Computed values

gaseous C2N2 (name: cyanogen) was studied in G0W0@ωB97X-D3(BJ)//ωB97X-D3(BJ) (remark: not checked against measurements), where its binding energy of occupied level 5, counted from the highest, with levels of like energy grouped equals 24.0 eV, its binding energy of occupied level 6, counted from the highest, with levels of like energy grouped equals 30.2 eV and its binding energy of occupied level 7, counted from the highest, with levels of like energy grouped equals 30.8 eV. V_O–Ge_Si in alpha-quartz SiO2 (net spin moment: 1 μB for charge -1, 0 μB for charge -2) was studied in HISS (remark: the same atoms are lower as another defect; this method missed its lab check), where its (-/2-) level relative to the valence band maximum equals 8.20 eV and its (-/2-) level's depth below the conduction band minimum equals 0.77 eV. V_C–Si_C in 4H-SiC (kk configuration on C sites, total magnetic moment 0 μ_B for q = +2 and 1 μ_B for q = +1) was studied in r2SCAN meta-GGA (remark: such barriers missed their lab check, and real ones can be far lower), where its Marcus barrier height for electron trapping at the defect with charge +2 equals 0.95 eV, its classical hole capture barrier at charge +1 from the configuration coordinate diagram equals 0.08 eV and its Marcus-theory energy barrier to hole capture, initial charge +1 equals 0.05 eV. The band of the symmetric N-H stretch of weakly hydrogen-bonded NH2 bonded to Si (one mode per cell) at the reacting site after the step N-H* + RuCp2 → N-Ru(C5H5)* + CpH on β-phase Si3N4 (0001) surface with areal densities of 6.0 NH2/nm² and 6.0 NH/nm² (computational cell 1.5 nm² in area) was studied in DFT (PBEsol) (remark: not checked against measurements; the product may have lower forms; rough, from few k-points), where its sum of the two in-plane components of the infrared intensity per cell equals 25 km/mol. Within DFT (PBEsol), the band of the N-C stretch of CH3 bonded to N (mixed with the N-C stretch of CH2 bonded to C and N; rock of CH3 bonded to N; the higher in wavenumber of 2 such; one mode per cell) at the reacting site after the step Hf(NEtMe)4 → Hf(NEtMe)3* + NEtMe* on bare buckled-dimer Si(100)-p(2×2) surface (computational cell 1.2 nm² in area) (remark: the product may have lower forms) is found to have a harmonic frequency of 1154 cm⁻¹. La on Hf's site in HfO2 (Pca21) (charge +2, spin 3/2, about C1 symmetry, nucleus: O with 1 O at 2.08 Å and 4 Hf at 2.20 to 2.32 Å, 6.33 Å from the atom with the most spin) was studied in HSE06 hybrid DFT (remark: a lower, rearranged state exists; the ground state is unsure; the defect's images may have set the spin's place; the electron may be partly the host's own), where its a_iso(¹⁷O) equals -23.4 MHz, its A_dip(¹⁷O) (A∥ = A_iso + 2A_dip) equals -21.6 MHz, its e²qQ/h for ¹⁷O equals -6.35 MHz, its asymmetry parameter η equals 0.25, its N↑ − N↓ in the atom's Voronoi cell equals 0.395 electrons and its s-orbital spin population in the atom's PAW sphere equals 0.011 electrons. Within r2SCAN meta-GGA, an In atom (bonded to 5 O; 2.84 Å from the defect) at interstitial H (charge -1; as H on metal; nearest metals In at 1.8 Å, Ga at 2.2 Å, Ga at 2.5 Å, Ga at 2.7 Å and In at 2.8 Å) in amorphous In-Ga-Zn-O (In:Ga:Zn = 1:4:1) (remark: not checked against measurements; a learned potential made the glass; usually not the lowest form at this charge; includes a lasting rearrangement of the glass; without the cell's charged background, about 0.2 eV higher per unit of positive charge; with the core hole its sign may differ) is found to have an initial-state In 1s core-level shift (CLS) from the mean In binding energy in the defect-free film of 0.14 eV and an initial-state ΔBE(In 1s) vs. the same atom without the defect of 0.01 eV. oxygen-vacancy–hydrogen complex near the interface of an amorphous ZrO2 film on amorphous Al2O3 (in the amorphous Al2O3, 1.9 Å away from interface 1) was studied in r2SCAN meta-GGA (remark: one site in one model; a lower structure may be missing; the passivant doesn't stay bonded at the defect; includes a wider rearrangement of the stack; not checked against measurements), where its reaction energy of passivation with H2 as the atomic reservoir, EF at midgap of amorphous ZrO2 (negative if exothermic) equals -0.04 eV. Within DD-PBE0 on HSE06 geometries, H_i–Be_Al in wurtzite AlN (P63mc) (charge -1, spin 1/2, about Cs symmetry, nucleus: N with 4 Al at 1.87 to 1.92 Å and 1 H at 2.14 Å, 2.14 Å from the atom with the most spin) (remark: this charge is never the stable one) is found to have an isotropic ¹⁴N hfcc of 11.0 MHz, a dipolar hyperfine coupling T of ¹⁴N (A∥ = A_iso + 2T) of 2.95 MHz, a ¹⁴N nuclear quadrupole coupling constant of 0.14 MHz and a N↑ − N↓ in the atom's Voronoi cell of 0.052 electrons. Within r2SCAN meta-GGA, an O atom (bonded to 2 In and 1 Zn; 3.43 Å from the defect) at an O vacancy holding one H (charge -1; as H on metal; the missing O was bonded to 3 In and 1 Zn; nearest metals In at 1.8 Å, In at 2.3 Å, Zn at 2.7 Å, In at 3.7 Å and In at 3.8 Å) in amorphous InZnO_x (In/Zn = 2/1) (remark: not checked against measurements; a learned potential made the glass; it may ionize in a larger cell; metals trap two of the electrons, and in HSE06 such forms are almost never as stable as charge +1; without the cell's charged background, about 0.2 eV higher per unit of positive charge; with the core hole its sign may differ) is found to have an initial-state O 1s core-level shift (CLS) from the mean O binding energy in the defect-free film of -0.16 eV and an initial-state ΔBE(O 1s) vs. the same atom without the defect of 0.12 eV. The point defect Cu_Ge in alpha-Ge (at the measured lattice, charge 0, spin 1/2, about Cs symmetry, nucleus: Ge with 1 Cu at 2.30 Å and 3 Ge at 2.45 Å, 2.3 Å from the atom with the most spin) was studied in DD-PBE0 on HSE06 geometries (remark: probably depends on the cell's size; sensitive to the k-mesh), where its N↑ − N↓ in the atom's Voronoi cell equals 0.006 electrons. Na on Al's site in AlSb (F-43m) (charge -2, no free-carrier scattering, 1e20 defects/cm³) was studied in PBEsol (partly with r²SCAN force constants) + T-matrix and Boltzmann transport (remark: the same calculation in r2SCAN missed its lab check on dopants that give free carriers; the defect's scattering is probably a little low; rough, as an atom is too loosely held to be harmonic), where its mode-averaged phonon-defect scattering rate at ν = 0.5 THz equals 1.2 ns⁻¹, its mode-averaged phonon-defect scattering rate at ν = 1 THz equals 51 ns⁻¹, its mode-averaged phonon-defect scattering rate at ν = 1.5 THz equals 110 ns⁻¹, its mode-averaged phonon-defect scattering rate at ν = 2 THz equals 77 ns⁻¹ and its mode-averaged phonon-defect scattering rate at ν = 3 THz equals 83 ns⁻¹. a shorted capacitor of wurtzite Al0.67Sc0.33N (0001) between Mo(110) electrodes (8 cation planes thick, ordered alloy with zigzag chains of the rarer cation, bcc Mo strained to fit the film, abrupt single-domain model, polarized from bottom to top, with one N vacancy in the layer of cation plane 6 from the bottom, one per 83 Å², neutral cell, planes counted from the interface that the polarization points away from) was studied in r²SCAN+rVV10 (remark: not checked against measurements), where its defect-induced band shift in cation layer 1 with respect to the Fermi level equals -0.03 eV, its defect-induced band shift in cation layer 2 with respect to the Fermi level equals -0.11 eV, its defect-induced band shift in cation layer 3 with respect to the Fermi level equals -0.21 eV, its defect-induced band shift in cation layer 4 with respect to the Fermi level equals -0.34 eV, its defect-induced band shift in cation layer 5 with respect to the Fermi level equals -0.44 eV and its defect-induced band shift in cation layer 6 with respect to the Fermi level equals -0.55 eV. C2H2* on Al/Cu-terminated η2-CuAl(001), Miller indices in the b < c < a setting was studied in rev-vdW-DF2, where its shortest C-Al distance (adsorbate C, surface Al) equals 2.00 Å, its intra-adsorbate C–H bond length equals 1.10 Å and its d(C–C) in the adsorbate equals 1.35 Å. Within HSE06 on r²SCAN geometries, ZnO (P63mc) at a doping level of 1.2×10²¹ cm⁻³ (2.78% substitution of Zn by Bi) (periodic neutral impurities, r2SCAN lattice of the undoped host, spin-orbit coupling neglected) (remark: not checked against measurements) is found to have an Ω_cell × rms electron–dopant matrix element Mkk′ for k and k′ 0.60 Å⁻¹ apart at 1.05 eV from the band edge of 170 eV Å³. Within r²SCAN+rVV10, a surface O atom (bonded to 3 In; accepting an H bond from N; 0.5 Å below the adsorbate-free surface's top heavy atom) beside reacted Hf(NMe2)4 (turned into C8H25HfN4 (with H from the slab, on In and O)) on hydroxylated cubic bixbyite In2O3(111) (3.4 bridging OH/nm²) (adsorbate coverage of 0.56 per nm²) (remark: other products may be lower) is found to have a min. O-In bond distance of 2.09 Å, a largest bond length d(O–In) of 2.19 Å and a H-bond distance as acceptor, measured to the H on the donor N of 1.60 Å. A Cl atom (bonded to Si of the surface) of reacted TiCl4 (split into Cl3Ti (on Ge and Si) and Cl (on Si)) on clean Si0.5Ge0.5(100)-p(2×2) with buckled dimers (adsorbate coverage of 0.82 per nm²) was studied in HSE06 ΔSCF on r²SCAN+rVV10 geometries (remark: its lab check passed, but had no case like this; one random arrangement of the alloy; other products may be lower), where its binding energy Eb of the chlorine 2p3/2 level with respect to the vacuum level of the surface without adsorbates (calibrated to one measured line) equals 203.58 eV. Vacancy-assisted Rh migration in TiC (titanium carbide) (Fm-3m) (on the Ti sublattice, in a pair with one Ti vacancy) was studied in RPBE on r²SCAN geometries (remark: not checked against measurements), where its binding energy of the solute–vacancy pair (positive values mean binding) equals 0.87 eV. an isolated Ta adatom on Ir(111) under 1.5% biaxial tensile strain was studied in transition-state theory on r²SCAN+rVV10 (remark: not checked against measurements), where its hop frequency per pathway in the easiest direction at 25 °C equals 260 s⁻¹, its hop frequency per pathway in the easiest direction at 100 °C equals 26000 s⁻¹, its hop frequency per pathway in the easiest direction at 250 °C equals 5.1e+06 s⁻¹ and its hop frequency per pathway in the easiest direction at 400 °C equals 9.5e+07 s⁻¹. One impact of a neutral 50 eV Ar atom on bare Mo(110) (incident along the normal, on a line that passes 0.87 Å from Mo at the top and 0.84 Å from Mo 2.1 Å below the top, slab at 0 K, depths below the host's highest atom, negative above it) was studied in r²SCAN molecular dynamics (remark: one trajectory, not a mean), where its E_kin,proj(t = 0.8 fs) equals 50.03 eV, its E_kin,proj(t = 5 fs) equals 50.00 eV, its E_kin,proj(t = 9.2 fs) equals 49.80 eV, its E_kin,proj(t = 13.4 fs) equals 48.77 eV, its E_kin,proj(t = 17.7 fs) equals 41.60 eV and its E_kin,proj(t = 23 fs) equals 18.44 eV. An O atom (of a hydroxyl; neighbours Zn at 2.03 Å (which has 5 O), Zn at 2.19 Å (3 O), Zn at 2.19 Å (5 O); H at 0.977 Å; 0.98 Å from the defect) at interstitial H (charge -1; as a hydroxyl; nearest metals Zn at 2.5 Å, Zn at 2.6 Å, Zn at 2.7 Å, Zn at 2.7 Å and Zn at 2.8 Å) in amorphous In-Zn oxide (In:Zn = 1:3) was studied in r²SCAN ΔSCF (remark: a learned potential made the glass; it may ionize in a larger cell; metals trap two of the electrons, and in HSE06 such forms are almost never as stable as charge +1; includes a lasting rearrangement of the glass; without the cell's charged background, about 0.2 eV higher per unit of positive charge), where its ΔBE(O 1s) relative to the O mean in the defect-free film equals 1.01 eV. Within r2SCAN meta-GGA, an O atom (bonded to 1 In and 2 Ga; 3.35 Å from the defect) at an O vacancy (charge +2; the missing O was bonded to 3 Ga; nearest metals Ga at 2.0 Å, Ga at 2.1 Å, Ga at 2.2 Å, In at 3.2 Å and Ga at 3.7 Å) in amorphous In-Ga oxide (In:Ga = 1:2) (remark: such values missed their lab check; a learned potential made the glass; includes a lasting rearrangement of the glass) is found to have a C_Q(¹⁷O) of 4.57 MHz and an electric field gradient asymmetry parameter of 0.59. A knocked-on tungsten atom in WSe2 (tungsten selenide) (2H, atom with 6 Se neighbours, 150-atom supercell, 0 K, lattice constants from r2SCAN+rVV10, PKA direction ≈3° from [-1010], 38° from the direction to a bonded neighbour, path passing 1.6 Å from the W atom 2.9 Å along it, one MD run with a 42.8 eV PKA) was studied in r2SCAN meta-GGA (remark: not checked against measurements), where its max. PE over trajectory frames (perfect lattice taken as zero) equals 31.83 eV. polar orthorhombic (Pca21) HfO2 with Al on 12.5% of the cation sites and W on 6.25% of the cation sites (stress-free, one quasi-random Hf26Al4W2O64 cell) was studied in DFT (PBEsol) (remark: not checked against measurements), where its ε∞ (mean) equals 5.13. adsorbed NH on Al/Ru-terminated RuAl(110) was studied in rev-vdW-DF2, where its shortest N-Al distance (adsorbate N, surface Al) equals 1.88 Å, its shortest N-Ru distance (adsorbate N, surface Ru) equals 2.03 Å and its intra-adsorbate N–H bond length equals 1.03 Å. Within HSE06 hybrid DFT, Be_i–Mn_Ga in hexagonal GaN (charge +2, spin 2, about Cs symmetry, nucleus: Ga with 4 N at 1.94 to 1.95 Å, 3.18 Å from the atom with the most spin, mean of 2 alike) (remark: the isotropic part lacks core polarization) is found to have a Fermi contact term for ⁶⁹Ga of 14.0 MHz and a dipolar hyperfine coupling T(⁶⁹Ga) (A∥ = A_iso + 2T) of 1.03 MHz. Within PBE0-D3(BJ)//ωB97X-D3(BJ), the reactant complex of the gas-phase protolysis PtF6 + (CH3)3CNH2 → Pt((CH3)3CNH)F5 + HF (triplet) (remark: not checked against measurements; strong spin-orbit coupling is left out) is found to have a ΔH_298 with respect to the isolated reactants of -225.6 kJ mol⁻¹. V_La–Si_La in A-La2O3 (charge -1, spin 1/2, about C1 symmetry, nucleus: O with 1 O at 2.40 Å and 4 La at 2.48 to 3.04 Å, with the most spin) was studied in PBEsol on HSE06 geometries (remark: this charge is never the stable one), where its a_iso(¹⁷O) equals -23.9 MHz, its A_dip(¹⁷O) (A∥ = A_iso + 2A_dip) equals -88.4 MHz, its e²qQ/h for ¹⁷O equals -9.88 MHz and its N↑ − N↓ in the atom's Voronoi cell equals 0.614 electrons. Within DFT (PBEsol), triangular Rh islands of 10 atoms on the (111) surface of Rh (Fm-3m) (one enclosed by square-microfacet (A) steps and the other by triangular-microfacet (B) steps, both one atom high on bulk lattice sites, without reconstruction, 6×6 slab supercell) (remark: not checked against measurements; includes the corners and the periodic images) is found to have an excess energy of the island bounded by A steps over that bounded by B steps of 511 meV and an island energy difference ΔE (A-type minus B-type steps) normalized by the perimeter in atomic spacings of 38.1 meV. Within r2SCAN meta-GGA, the point defect Li_C in diamond (C) (net spin moment: 1 μB for charge -2, 0 μB for charge -3) (remark: an unsure charge correction; the carrier changes its orbital on the way; such barriers missed their lab check, and real ones can be far lower) is found to have a classical thermal barrier for electron capture from the 1D configuration-coordinate model, starting charge state -2 of 0.06 eV and a Marcus barrier height for electron trapping at the defect with charge -2 of 0.15 eV. the aqueous conversion of [TiCl2(OH)3(H2O)]²⁻ (distorted octahedral, doublet) to [TiCl2(OH)3]²⁻ (trigonal bipyramidal, doublet) (equation balanced using liquid H2O) was studied in LC-ωPBE-D3(BJ)/SMD//B3LYP-D4 with no outer waters (remark: not checked against measurements), where its ΔG° at 25 °C equals -15.8 kJ mol⁻¹. A C atom (bonded to H, O and 2 C; one of 4 alike) of intact adsorbed Hf(OiPr)4 on a-Al2O3 (7.2 OH/nm²) (adsorbate coverage of 0.45 per nm²) was studied in HSE06 ΔSCF on r²SCAN+rVV10 geometries (remark: not checked against measurements; one small patch, and a learned potential made the glass; the surface is metastable, as it has a lower form), where its core-level C 1s binding-energy shift (relative to C bonded to H, O and 2 C in gaseous Hf(OiPr)4) equals -0.81 eV.